Simulation summary

non-crystalline Ga-Zn oxide of metal composition Ga:Zn = 1:2, O atom (bonded to 4 Zn; 3.21 Å from the defect) at interstitial H (charge -1; as a hydroxyl; nearest metals Zn at 2.5 Å, Zn at 2.7 Å, Zn at 2.8 Å, Ga at 2.9 Å and Ga at 3.0 Å) by LAK on r2SCAN geometries (remark: such values missed their lab check; a learned potential made the glass; it may ionize in a larger cell; metals trap two of the electrons, and in HSE06 such forms are almost never as stable as charge +1) => nuclear quadrupole coupling constant C_Q of ¹⁷O 2.74 MHz
low-density a-InGaZnO4 (ρ = 5.24 g/cm³), O atom (bonded to 2 In and 2 Zn; 3.54 Å from the defect) at an O vacancy (charge 0; the missing O was bonded to 2 In and 1 Zn; nearest metals In at 1.6 Å, In at 1.7 Å, Zn at 2.2 Å, Ga at 3.2 Å and Zn at 3.3 Å) by r2SCAN (remark: such values missed their lab check; a learned potential made the glass) => nuclear quadrupole coupling constant C_Q of ¹⁷O -1.87 MHz, EFG asymmetry parameter η 0.31
amorphous In-Ga-Zn oxide (In:Ga:Zn = 5:1:6), O atom (bonded to 3 In and 1 Zn; 3.24 Å from the defect) at an O vacancy (charge 0; the missing O was bonded to 2 In and 2 Zn; nearest metals Zn at 1.7 Å, In at 1.8 Å, In at 2.0 Å, Zn at 2.4 Å and Zn at 3.1 Å) by HSE06 on r2SCAN geometries (remark: such values missed their lab check; a learned potential made the glass) => nuclear quadrupole coupling constant C_Q of ¹⁷O -2.47 MHz
amorphous indium gallium zinc oxide with an atomic ratio of In:Ga:Zn = 1:1:4, O atom (bonded to 4 Zn; 3.18 Å from the defect) at an O vacancy holding one H (charge +1; as H on metal; the missing O was bonded to 2 Ga and 1 Zn; nearest metals Zn at 1.9 Å, Ga at 1.9 Å, Ga at 1.9 Å, Ga at 3.2 Å and Ga at 3.4 Å) by HSE06 on r2SCAN geometries (remark: such values missed their lab check; a learned potential made the glass) => nuclear quadrupole coupling constant C_Q of ¹⁷O -2.96 MHz
amorphous indium gallium zinc oxide with an atomic ratio of In:Ga:Zn = 2:3:1, O atom (bonded to 1 In and 2 Ga at 1.83 to 2.16 Å), defect-free, melt-quenched sample 1 by r2SCAN (remark: such values missed their lab check; a learned potential made the glass; the sign means little, as η is near 1) => nuclear quadrupole coupling constant C_Q of ¹⁷O 3.70 MHz, EFG asymmetry parameter η 0.93
amorphous indium gallium zinc oxide with an atomic ratio of In:Ga:Zn = 5:1:3, O atom (bonded to 2 In, 1 Ga and 1 Zn at 1.95 to 2.32 Å), defect-free, melt-quenched sample 1 by r2SCAN (remark: such values missed their lab check; a learned potential made the glass) => nuclear quadrupole coupling constant C_Q of ¹⁷O 1.35 MHz, EFG asymmetry parameter η 0.61
Ga2O3 with an amorphous structure, O atom (bonded to 3 Ga; 3.73 Å from the defect) at an O vacancy (charge +2; the missing O was bonded to 3 Ga; nearest metals Ga at 2.0 Å, Ga at 2.1 Å, Ga at 2.7 Å, Ga at 3.0 Å and Ga at 3.0 Å) by HSE06 on r2SCAN geometries (remark: such values missed their lab check; a learned potential made the glass) => nuclear quadrupole coupling constant C_Q of ¹⁷O -5.62 MHz
amorphous indium gallium zinc oxide with an atomic ratio of In:Ga:Zn = 3:1:2, O atom (bonded to 2 In and 1 Ga at 1.82 to 2.13 Å), defect-free, melt-quenched sample 3 by LAK on r2SCAN geometries (remark: such values missed their lab check; a learned potential made the glass) => nuclear quadrupole coupling constant C_Q of ¹⁷O 4.23 MHz
amorphous indium gallium zinc oxide with an atomic ratio of In:Ga:Zn = 2:1:1, O atom (bonded to 1 In, 2 Ga and 1 Zn; 3.34 Å from the defect) at interstitial H (charge -1; as H on metal; nearest metals Ga at 1.7 Å, Ga at 1.7 Å, Ga at 2.8 Å, Ga at 3.1 Å and Zn at 3.3 Å) by HSE06 on r2SCAN geometries (remark: such values missed their lab check; a learned potential made the glass; usually not the lowest form at this charge) => nuclear quadrupole coupling constant C_Q of ¹⁷O 3.03 MHz
amorphous indium gallium zinc oxide with an atomic ratio of In:Ga:Zn = 4:2:3, O atom (bonded to 3 In; to 4 In without the defect; 1.98 Å from the defect) at an O vacancy holding two H (charge +2; as one H on metal and a hydroxyl; the missing O was bonded to 3 In and 1 Zn; nearest metals In at 2.0 Å, Zn at 2.1 Å, In at 2.3 Å, In at 2.7 Å and Ga at 3.1 Å) by r2SCAN (remark: such values missed their lab check; a learned potential made the glass) => nuclear quadrupole coupling constant C_Q of ¹⁷O -1.40 MHz, EFG asymmetry parameter η 0.78
non-crystalline In-Zn oxide of metal composition In:Zn = 1:1, O atom (bonded to 3 In and 1 Zn; 3.07 Å from the defect) at an O vacancy holding one H (charge +1; as H on metal; the missing O was bonded to 2 In and 1 Zn; nearest metals Zn at 1.9 Å, In at 1.9 Å, In at 2.1 Å, Zn at 3.4 Å and Zn at 3.5 Å) by HSE06 on r2SCAN geometries (remark: such values missed their lab check; a learned potential made the glass; the sign means little, as η is near 1) => nuclear quadrupole coupling constant C_Q of ¹⁷O 1.72 MHz
amorphous indium gallium zinc oxide with an atomic ratio of In:Ga:Zn = 1:3:6, O atom (bonded to 1 In, 1 Ga and 1 Zn at 1.87 to 2.20 Å), defect-free, melt-quenched sample 2 by LAK on r2SCAN geometries (remark: such values missed their lab check; a learned potential made the glass) => nuclear quadrupole coupling constant C_Q of ¹⁷O 3.94 MHz
amorphous In-Ga-Zn oxide (In:Ga:Zn = 1:3:2), O atom (bonded to 1 In, 2 Ga and 1 Zn at 1.94 to 2.28 Å), defect-free, quenched sample 4 by r2SCAN (remark: such values missed their lab check; a learned potential made the glass) => nuclear quadrupole coupling constant C_Q of ¹⁷O -2.24 MHz, EFG asymmetry parameter η 0.80
amorphous indium gallium zinc oxide with an atomic ratio of In:Ga:Zn = 10:1:1, O atom (bonded to 4 In; 2.89 Å from the defect) at an O vacancy holding one H (charge -1; as H on metal; the missing O was bonded to 4 In; nearest metals In at 2.2 Å, In at 2.2 Å, In at 2.2 Å, In at 2.3 Å and In at 3.6 Å) by r2SCAN (remark: such values missed their lab check; a learned potential made the glass; it may ionize in a larger cell; metals trap two of the electrons, and in HSE06 such forms are almost never as stable as charge +1) => nuclear quadrupole coupling constant C_Q of ¹⁷O -1.75 MHz, EFG asymmetry parameter η 0.50
amorphous In-Ga oxide (In:Ga = 1:1), O atom (bonded to 2 In and 1 Ga; 3.03 Å from the defect) at interstitial H (charge -1; as H on metal; nearest metals Ga at 1.7 Å, In at 2.0 Å, Ga at 2.7 Å, In at 3.3 Å and In at 3.3 Å) by HSE06 on r2SCAN geometries (remark: such values missed their lab check; a learned potential made the glass; usually not the lowest form at this charge) => nuclear quadrupole coupling constant C_Q of ¹⁷O 5.75 MHz
non-crystalline In-Ga oxide of metal composition In:Ga = 3:1, O atom (bonded to 4 In at 2.12 to 2.25 Å), defect-free, melt-quenched sample 3 by HSE06 on r2SCAN geometries (remark: such values missed their lab check; a learned potential made the glass; the sign means little, as η is near 1) => nuclear quadrupole coupling constant C_Q of ¹⁷O -1.53 MHz